First-principles data

N at a subsurface interstitial site of Mo(110), 1.8 N atoms/nm², most stable site up to 2.15 Å deep | RPBE on rescaled rev-vdW-DF2 geometries (remark: the same calculation in rev-vdW-DF2 missed its lab check on pure metals) | ΔE_abs for NH3(g) → N(abs) + 3/2 H2(g) (negative if exothermic) 1.25 eV | energy relative to the adsorbed state N* 1.87 eV
interstitial N in the subsurface of Al/Ir-terminated IrAl(110), 2.0 N atoms/nm², most stable site 2.15 to 4.3 Å deep | rev-vdW-DF2 (remark: this method missed its lab check on pure metals; a whole plane shifted sideways, so it may depend on the slab's size) | ΔE_abs for NH3(g) → N(abs) + 3/2 H2(g) (negative if exothermic) 3.91 eV | energy relative to the adsorbed state N* 2.82 eV
interstitial H in the subsurface of Ni/Si-terminated NiSi(111), axes b < a < c, 1.3 H atoms/nm², most stable site 2.15 to 4.3 Å deep | RPBE on rescaled rev-vdW-DF2 geometries (remark: the same calculation in rev-vdW-DF2 missed its lab check on pure metals) | absorption energy of H relative to ½ H2(g) (negative = exothermic) 0.96 eV | energy relative to the adsorbed state H* 1.50 eV
O at a subsurface interstitial site of Rh(110), 1.6 O atoms/nm², most stable site up to 2.15 Å deep | rev-vdW-DF2 (remark: this method missed its lab check on pure metals) | absorption energy (μ_O = E(H2O) − E(H2), gas-phase references, exothermic negative) 3.20 eV | energy relative to the adsorbed state O* 3.09 eV
subsurface interstitial H under the stepped Ir(211) surface, 1.4 H atoms/nm², most stable site 2.15 to 4.3 Å deep | BEEF-vdW on rescaled rev-vdW-DF2 geometries (remark: the same calculation in rev-vdW-DF2 missed its lab check on pure metals) | absorption energy of H relative to ½ H2(g) (negative = exothermic) 1.17 eV | energy relative to the adsorbed state H* 1.73 eV
interstitial B in the subsurface of Al/Ni-terminated NiAl(110), 1.4 B atoms/nm², most stable site 2.15 to 4.3 Å deep | RPBE on rescaled rev-vdW-DF2 geometries (remark: the same calculation in rev-vdW-DF2 missed its lab check on pure metals; a whole plane shifted sideways, so it may depend on the slab's size) | ΔE_abs for BH3(g) → B(abs) + 3/2 H2(g) (negative if exothermic) 1.45 eV | energy relative to the adsorbed state B* 1.57 eV
subsurface interstitial H under the Al-terminated Al3Ta(110) surface, 1.4 H atoms/nm², most stable site up to 2.15 Å deep | rev-vdW-DF2 (remark: this method missed its lab check on pure metals) | absorption energy of H relative to ½ H2(g) (negative = exothermic) 0.46 eV | energy relative to the adsorbed state H* 0.41 eV
subsurface interstitial H under the Co/Si-terminated CoSi(100) surface, 1.3 H atoms/nm², most stable site up to 2.15 Å deep | r2SCAN+rVV10 on rescaled rev-vdW-DF2 geometries (remark: the same calculation in rev-vdW-DF2 missed its lab check on pure metals; the slab may have a lower magnetic state; the clean slab may be magnetic) | absorption energy of H relative to ½ H2(g) (negative = exothermic) 0.64 eV